DFT results

compound, space group, functional, remark, result
pyrophyllite dehydroxylate (Al2Si4O11), -, rVV10, -, softest optical mode frequency at q = 0 (negative if unstable) 72.29 1/cm
InGa2Al, P4/mmm, DFT-HSE06, doubtful: it relaxed to a cell whose proportions differ from the given one's by over 8%, formation energy 0.12 eV/atom